1. ZnIn2SnO6 [R3, #146], Sb_{Sn}, 1 of 7 replaced: PBEsol theoretical largest spacing between adjacent energy levels near the Fermi level 1.071 eV, theoretical occupied-unoccupied gap 0.000 eV
2. SrCa3Cu4 [P3m1, #156]: PBEsol wavenumber of the lowest-lying optical phonon at the Brillouin zone centre (negative if imaginary) 25.63 1/cm
3. WMo3S2Te6 [Pm, #6], neutral V_{Te} (site 1 of 6), vs. pure elements, 24 atoms/cell: SevenNet-0 (machine-learned potential) (remark: doubtful: it includes the strain energy of another functional's geometry) formation energy E_f 1.54 eV
4. La2AuZn4Al3 [P-4m2, #115], neutral Au_{Zn} (site 1 of 3), vs. pure elements, 30 atoms/cell: PBEsol formation energy E_f -0.75 eV